Simulation summary

HSE06 on r²SCAN geometries gives an O atom (bonded to 4 In; 3.81 Å from the defect) at an O vacancy (charge 0; the missing O was bonded to 1 In, 1 Ga and 1 Zn; nearest metals Zn at 1.7 Å, In at 1.8 Å, Ga at 2.4 Å, Zn at 2.9 Å and In at 3.2 Å) in amorphous In-Ga-Zn oxide (In:Ga:Zn = 2:1:2) (remark: such values missed their lab check; a learned potential made the glass) a quadrupole coupling C_Q of ¹⁷O of -3.22 MHz.
r²SCAN with semicore states gives an O atom (bonded to 1 In, 1 Ga and 2 Zn at 1.87 to 2.29 Å) in a-InGaZnO₄ at a low density of 5.24 g/cm³ (defect-free, quenched sample 1) (remark: such values missed their lab check; a learned potential made the glass) a quadrupole coupling C_Q of ¹⁷O of 1.98 MHz.
LAK on r²SCAN geometries gives an O atom (bonded to 3 In at 2.06 to 2.12 Å) in amorphous In2O3 (defect-free, quenched sample 4) (remark: such values missed their lab check; a learned potential made the glass) a quadrupole coupling C_Q of ¹⁷O of 4.33 MHz.
r²SCAN with semicore states predicts that an O atom (bonded to 1 In, 1 Ga and 2 Zn at 1.80 to 2.31 Å) in amorphous InGaZnO_x (In/Ga/Zn molar ratio 2/2/1) (defect-free, quenched sample 8) (remark: such values missed their lab check; a learned potential made the glass) has a quadrupole coupling C_Q of ¹⁷O of -3.41 MHz.
HSE06 on r²SCAN geometries gives an O atom (bonded to 2 In and 1 Ga; to 3 In and 1 Ga without the defect; 2.89 Å from the defect) at an O vacancy holding one H (charge -1; as H on metal; the missing O was bonded to 2 In and 1 Ga; nearest metals Ga at 1.9 Å, In at 2.2 Å, In at 2.5 Å, In at 3.5 Å and In at 3.7 Å) in amorphous InGaZnO_x (In/Ga/Zn molar ratio 3/1/1) (remark: such values missed their lab check; a learned potential made the glass; it may ionize in a larger cell; metals trap two of the electrons, and in HSE06 such forms are almost never as stable as charge +1) a quadrupole coupling C_Q of ¹⁷O of 4.48 MHz.
r²SCAN predicts that an O atom (bonded to 3 In and 1 Zn; 2.46 Å from the defect) at an O vacancy holding two H (charge +2; as one H on metal and a hydroxyl; the missing O was bonded to 3 In; nearest metals In at 1.8 Å, In at 2.3 Å, In at 2.3 Å, In at 3.2 Å and In at 3.6 Å) in amorphous InGaZnO_x (In/Ga/Zn molar ratio 10/1/1) (remark: such values missed their lab check; a learned potential made the glass) has a quadrupole coupling C_Q of ¹⁷O of 1.90 MHz and a field-gradient asymmetry η of 0.30.
HSE06 on r²SCAN geometries gives an O atom (bonded to 3 Ga and 1 Zn; 2.87 Å from the defect) at an O vacancy (charge 0; the missing O was bonded to 1 In, 1 Ga and 1 Zn; nearest metals Ga at 1.4 Å, Zn at 1.6 Å, In at 2.4 Å, Ga at 3.1 Å and In at 3.4 Å) in amorphous In-Ga-Zn oxide (In:Ga:Zn = 1:3:2) (remark: such values missed their lab check; a learned potential made the glass) a quadrupole coupling C_Q of ¹⁷O of 3.85 MHz.
HSE06 on r²SCAN geometries predicts that an O atom (bonded to 3 In and 1 Zn at 1.97 to 2.18 Å) in amorphous InGaZnO_x (In/Ga/Zn molar ratio 5/1/6) (defect-free, quenched sample 3) (remark: such values missed their lab check; a learned potential made the glass; the sign means little, as η is near 1) has a quadrupole coupling C_Q of ¹⁷O of -1.53 MHz.